DFT results

Q: What does r²SCAN+rVV10 give for BaVN2I [C2221]?
A: The magnetic moment is 0.00 μB/atom.

Q: What does r²SCAN+U give for tetragonal MoO<sub>5</sub>P [P4/n] (remark: the magnetic order is undecided)?
A: The magnetic moment is 0.14 μB/atom.

Q: What does r²SCAN+rVV10 give for gamma-CuBr [F-43m]?
A: The magnetic moment is 0.00 μB/atom.

Q: What does r²SCAN+U give for rhombohedral VOBr [R-3m] (remark: the magnetic order is undecided)?
A: The magnetic moment is 0.67 μB/atom.

Q: What does r²SCAN0 give for tetragonal SrCs<sub>2</sub>Cl<sub>4</sub> [I4/mmm]?
A: The magnetic moment is 0.00 μB/atom.

Q: What does r²SCANh give for orthorhombic AgLaO<sub>2</sub> [Pnnm]?
A: The magnetic moment is 0.00 μB/atom.

Task: estimate the r²SCAN+rVV10 result for KNiAlF6 [C2/m].
Answer: magnetic moment 0.00 μB/atom

Q: What does r²SCAN+U give for orthorhombic Mn<sub>4</sub>MgO<sub>8</sub> [Imm2]?
A: The magnetic moment is 0.00 μB/atom.

Task: estimate the DFT (r2SCAN) result for monoclinic Cr<sub>2</sub>ZnF<sub>6</sub> [P2<sub>1</sub>/c].
Answer: magnetic moment 0.00 μB/atom

Q: What does DFT (r2SCAN) give for rhombohedral CdEuPH [R-3m]?
A: The magnetic moment is 1.75 μB/atom.

Task: estimate the HSE06+D3 result for tetragonal Pt<sub>2</sub>SBr<sub>2</sub> [I-4m2].
Answer: magnetic moment 0.00 μB/atom

Task: estimate the DFT (PBEsol) result for tetragonal AgNa<sub>6</sub>O<sub>2</sub>Cl [P4/mmm].
Answer: magnetic moment 0.00 μB/atom

Task: estimate the DFT (r2SCAN) result for rhombohedral FeMgO<sub>3</sub> [R3].
Answer: magnetic moment 0.20 μB/atom

Task: estimate the DFT (r2SCAN) result for RbNa(NO3)2 [R3m].
Answer: magnetic moment 0.00 μB/atom

Task: estimate the DFT (r2SCAN) result for CuSeS [P213].
Answer: magnetic moment 0.00 μB/atom

Q: What does DFT (r2SCAN) give for cubic Rb<sub>2</sub>CsP [Fm-3m]?
A: The magnetic moment is 0.00 μB/atom.